Computed values

Crystal	Space group	Case	Theory	Lowest Γ-point phonon frequency excluding acoustic modes (imaginary reported as negative) [cm-1]
InAl3O6	R3	-	PBEsol	175.9
luzonite-type Ga0.75Al0.25As	-	-	r²SCAN	81.38
Sn2GeSi	P-4m2	+1% biaxial strain in the (001) plane	MACE-MPA-0 (machine-learned potential)	66.22
Sc2Te3	-	two-dimensional structure	PET-MAD-S 1.6 (machine-learned potential)	47.14
LuYTa2O8	C2	-	r²SCAN	107.5
GeSSe	P3m1	-	LDA	146.6
ordered AlP0.25As0.75	Amm2	-	r2SCAN+rVV10	77.98
NaCuS	P4/nmm	+2% biaxial strain in the (001) plane	LDA	74.01
InGa3As2Sb2	Cmm2	+1% biaxial strain in the (001) plane	SevenNet-0 (machine-learned potential)	60.34
HgZnSe2	P3m1	-	r²SCAN	30.21
C15 NaPt2	Fd-3m	-	SevenNet-l3i5 (machine-learned potential)	62.15
hcp Co	-	at 15 GPa	MEAM (force field)	168.1
Al4TeSe2S	-	two-dimensional structure, in-plane uniaxial ε = +4%, ⊥ shortest lattice translation	PBEsol	55.57
Tl2CdGeTe4	I-42m	[001] axis strained uniaxially by -2%	PET-MAD-S 1.6 (machine-learned potential)	20.19
C15 CaPd2	Fd-3m	at 4.5 GPa	SevenNet-l3i5 (machine-learned potential)	63.56
LiBiO3	R-3c	-	PBEsol	-191.9
Au2BiSn	P-6m2	-	PET-OMAD-S (machine-learned potential)	55.11
BeCd3O4	I-42m	-	PET-OMat-S (machine-learned potential)	80.47
CsKCdSe2	P-4m2	-	PBEsol	50.28
KRbInAgCl6	F-43m	-	PET-OMat-S (machine-learned potential)	-53.70
AlBiO3	R-3	+1.2% (0001) biaxial strain	PBE+D3(BJ)	107.1
CsRbPb2I6	P4/mmm	-	MACE-MPA-0+D3(BJ) (machine-learned potential)	-33.59
wurtzite InP	P63mc	+6.75% shear strain between [11-20] and [1-100]	Vashishta (force field)	67.67
Pt2BeSi	Fm-3m	-	SevenNet-0 (machine-learned potential)	72.29